Q: What does r2SCAN give for the (010) facet of orthorhombic YPd₅Ag₄ [Cmmm]?
A: The surface energy is 1.08 J/m².